r2SCAN predicts that a neutral Ni vacancy (site 1 of 4) in Hf2Ni9Sn (space group P4/mmm) (48-atom cell) has a DOS within ~0.4 eV of E$_{F}$ of 0.370 states/eV per atom. r2SCAN predicts that monoclinic Ga$_{2}$ZnBa$_{8}$ (space group C2/m, monoclinic) has a lowest zone-center optical phonon frequency (negative if imaginary) of 29.42 1/cm. PBEsol gives Te substituting for As (site 2 of 2) in In2Al3As4Sb (space group I-4m2) (1 in 12) a computed widest gap in the density of states around E$_{F}$ of 0.493 eV and a computed energy separation between the highest filled and lowest empty states of 0.000 eV. LDA predicts that a sheet of MgAl2Se4 (space group R-3m) (2 layers) has a conduction-band effective mass of 0.16 mₑ. r2SCAN predicts that a (010) slab of orthorhombic SnAuCa$_{4}$N$_{2}$ (space group Amm2, orthorhombic) (8.7 Å thick layer) has an average nearest-neighbour interatomic distance of 2.420 angstrom, a distance between the top and bottom atomic planes of the slab of 7.337 angstrom and a minimum interatomic distance of 2.179 angstrom. PBEsol predicts that a (100) slab of orthorhombic MgBa$_{2}$As$_{2}$ (space group Cmc2$_{1}$, orthorhombic) (4.5 Å thick layer) has a surface energy σ of 0.62 J/m². PBEsol gives a (010) slab of monoclinic HgMg$_{2}$Se$_{3}$ (space group Cc, monoclinic) (19.1 Å thick layer) a surface energy σ of 0.35 J/m². PBEsol gives the (010) surface of RbTlAu2I4 (space group I222) (8.5 Å film) an electron affinity (EA) of 3.18 eV. PBEsol gives the (100) surface of ErV2Ga4 (space group I4/mmm) (9.8 Å film) a surface energy σ of 1.80 J/m². PBEsol+DMFT gives Al substituting for Ni in Ni2PTe2 (space group P63/mmc) (1 in 12) a maximum long-time d-shell magnetic moment in the paramagnetic phase of 0.073 μ_B and a largest instantaneous d-shell moment m$_{inst}$ of 1.019 μ_B. r²SCAN+rVV10 predicts that a neutral He interstitial in Pb2Bi2S3Po2 (space group P-3m1) (36-atom cell) has a maximum displacement of a host atom from its unrelaxed position of 0.126 angstrom. optB88-vdW gives a (100) film of CuSrO$_{2}$ (thickness ≈ 9 Å, Zn substituted for the outermost Cu) (remark: doubtful) a workfunction of 2.02 eV.